First-principles data

HSE06 hybrid DFT gives fergusonite LuNbO4 [C2/c] (+1% uniaxial strain along [010]) a calculated smallest valence-to-conduction band gap at the same k-point of 5.416 eV, a harmonic mean of the directional hole effective masses of 1.689 m₀, an elastic strain energy of 0.747 meV per atom and a σ (uniaxial, tension positive) of 1.988 GPa.
HSE06 hybrid DFT predicts that Sr2TeSeV4O16 [C2/m] (at 1.5 GPa) has a calculated smallest valence-to-conduction band gap at the same k-point of 2.424 eV.
HSE06 hybrid DFT gives CaMg5Se6 [C2/m] (+0.8% biaxial strain in the (100) plane) a calculated smallest valence-to-conduction band gap at the same k-point of 3.272 eV, a harmonic mean of the directional hole effective masses of 0.405 m₀, an elastic strain energy of 1.094 meV per atom and an average in-plane stress (tensile positive) of 1.032 GPa.
HSE06 hybrid DFT predicts that monoclinic SnBa2Te3 [C2/c] (at 3 GPa) has a calculated smallest valence-to-conduction band gap at the same k-point of 2.008 eV.
HSE06 hybrid DFT gives orthorhombic In4BaO7 [Pmmn] a calculated smallest valence-to-conduction band gap at the same k-point of 3.094 eV and a median energy of optical transitions of 9.630 eV.
DFT (PBEsol) gives triclinic CsGeTaS5 [P-1] a calculated smallest valence-to-conduction band gap at the same k-point of 0.792 eV.
SCAN gives monoclinic Ga2Al2S5Se [C2] (+0.75% biaxial strain in the (001) plane) a calculated smallest valence-to-conduction band gap at the same k-point of 1.748 eV.
M05 gives monoclinic Cd2PbRb2Se4 [C2/m] (at 4 GPa) a calculated smallest valence-to-conduction band gap at the same k-point of 3.451 eV and a median energy of optical transitions of 6.416 eV.